HfFePd6 in P4/mmm was studied in DFT (PBEsol), where its unit cell dimension a equals 3.897 Å and its c lattice constant equals 7.771 Å.

Within DFT (PBEsol), substitutional calcium on the neptunium site in NpSi2 in C2/c (site fraction 1/8) is found to have a unit cell dimension a of 5.515 Å, a b of 5.510 Å, a c lattice constant of 7.527 Å, a mean dopant-site bond length (CN = 12) of 3.031 Å and a relative change in volume per atom of 1.008 %.

Pt3Al4 in C2/m was studied in DFT (r2SCAN) (remark: doubtful: the cells may differ in a second way, such as a distortion that only some of them made, so their differences needn't come from the stated change), where its unit cell dimension a equals 7.466 Å, its b equals 4.199 Å and its c lattice constant equals 7.410 Å.

Within DFT (r2SCAN), substitutional copper on the manganese site in V2MoMn in P4/mmm (site fraction 1/8) is found to have a unit cell dimension a of 4.190 Å, a c lattice constant of 2.980 Å, a mean dopant-site bond length (CN = 8) of 2.634 Å and a relative change in volume per atom of 0.414 %.

Within DFT (r2SCAN), Ti2CoNi2Si4 in P3m1 is found to have a unit cell dimension a of 3.854 Å and a c lattice constant of 9.609 Å.

Ga substituting for Hg in HgO in P3221 (1 in 12) was studied in r2SCAN+D3(BJ), where its unit cell dimension a equals 3.501 Å, its c lattice constant equals 8.649 Å, its mean dopant-site bond length (CN = 2) equals 1.847 Å and its relative change in volume per atom equals -3.779 %.

Within DFT (r2SCAN), substitutional phosphorus on the tellurium site in Hf6FeTe2 in P31m (site fraction 1/6) is found to have a unit cell dimension a of 7.655 Å, a c lattice constant of 3.517 Å, a mean dopant-site bond length (CN = 9) of 2.828 Å and a relative change in volume per atom of -1.977 %.

Ti2RhSi2 in P4/mbm was studied in DFT (r2SCAN), where its unit cell dimension a equals 6.108 Å, its c lattice constant equals 3.892 Å, its calculated density equals 5.828 g cm⁻³, its avg. NN distance r_NN equals 2.457 Å and its shortest nearest-neighbor distance equals 2.366 Å.

Within DFT (r2SCAN), In substituting for Cu in Sr2CuSi2O7 in P-421m (1 in 4) is found to have a unit cell dimension a of 8.136 Å, a c lattice constant of 5.104 Å, a mean dopant-site bond length (CN = 4) of 2.030 Å and a relative change in volume per atom of 1.367 %.

Substitutional barium on the cesium site in CsAuH3 in I4/mmm (site fraction 1/6) was studied in DFT (r2SCAN), where its unit cell dimension a equals 6.286 Å, its c lattice constant equals 8.915 Å, its mean dopant-site bond length (CN = 12) equals 3.057 Å and its relative change in volume per atom equals -5.808 %.

Substitutional silicon on the gallium site in GaVO4 in Pnc2 (dopant: Si, 12.5%) was studied in DFT (r2SCAN), where its unit cell dimension a equals 4.746 Å, its b equals 4.396 Å, its c lattice constant equals 5.515 Å, its mean dopant-site bond length (CN = 6) equals 1.816 Å and its relative change in volume per atom equals -1.722 %.

Within DFT (r2SCAN), a substitutional germanium dopant (site 1 of 2) in Al in P4132 (site fraction 1/40) is found to have a unit cell dimension a of 6.905 Å, a mean dopant-site bond length (CN = 12) of 2.847 Å and a relative change in volume per atom of 0.181 %.

Within DFT (r2SCAN), substitutional yttrium on the hafnium site in ScHfZr2 in P4/mmm (site fraction 1/8) is found to have a unit cell dimension a of 4.544 Å, a c lattice constant of 4.544 Å, a mean dopant-site bond length (CN = 12) of 3.296 Å and a relative change in volume per atom of 1.216 %.

Sb substituting for Si in Co2FeSi in Fm-3m (1 in 8) was studied in DFT (r2SCAN), where its unit cell dimension a equals 5.655 Å, its mean dopant-site bond length (CN = 8) equals 2.525 Å and its relative change in volume per atom equals 2.977 %.

Substitutional barium on the rubidium site in Rb2PdSe2 in Immm (site fraction 1/16) was studied in DFT (r2SCAN), where its unit cell dimension a equals 3.827 Å, its b equals 7.637 Å, its c lattice constant equals 10.08 Å, its mean dopant-site bond length (CN = 17) equals 3.868 Å and its relative change in volume per atom equals -0.516 %.

TaCo4Ag in F-43m was studied in DFT (PBEsol), where its unit cell dimension a equals 6.629 Å.

TiCrAl6 in P4/mmm was studied in DFT (r2SCAN), where its unit cell dimension a equals 3.824 Å and its c lattice constant equals 8.284 Å.

Within DFT (r2SCAN), AuCuZn2 in Pmmn is found to have a unit cell dimension a of 4.414 Å, a b of 5.598 Å and a c lattice constant of 4.564 Å.

Within DFT (r2SCAN), B substituting for C (next to 4 Nb and 1 Ta) in TaNbC2 in P-3m1 (1 in 16) is found to have a unit cell dimension a of 3.706 Å, a c lattice constant of 8.870 Å, a mean dopant-site bond length (CN = 5) of 2.206 Å and a relative change in volume per atom of 0.579 %.

In2AlAsSb2 in I-4m2 was studied in hybrid DFT (HSE06), where its unit cell dimension a equals 4.435 Å, its c lattice constant equals 18.82 Å, its calculated density equals 5.158 g cm⁻³, its avg. NN distance r_NN equals 2.675 Å and its shortest nearest-neighbor distance equals 2.672 Å.

Substitutional scandium on the yttrium site in NaYPO4F in C2/m (site fraction 1/4) was studied in DFT (r2SCAN), where its unit cell dimension a equals 8.835 Å, its b equals 6.870 Å, its c lattice constant equals 6.430 Å, its mean dopant-site bond length (CN = 8) equals 2.245 Å and its relative change in volume per atom equals -2.625 %.

Within DFT (r2SCAN), substitutional rhenium on the tungsten site in W2B in I4/mcm (site fraction 1/16) is found to have a unit cell dimension a of 5.560 Å, a c lattice constant of 4.742 Å, a mean dopant-site bond length (CN = 15) of 2.752 Å and a relative change in volume per atom of -0.398 %.

Within DFT (r2SCAN), substitutional bismuth on the cadmium site in CdZnTe2 in R3m (site fraction 1/7) is found to have a unit cell dimension a of 4.466 Å, a c lattice constant of 22.59 Å, a mean dopant-site bond length (CN = 4) of 3.037 Å and a relative change in volume per atom of 2.226 %.

Within DFT (r2SCAN), substitutional gallium on the aluminum site (site 2 of 3) in Pt2NiAl3 in R3m (dopant: Ga, 16.7%) is found to have a unit cell dimension a of 4.038 Å, a c lattice constant of 20.99 Å, a mean dopant-site bond length (CN = 10) of 2.764 Å and a relative change in volume per atom of 0.101 %.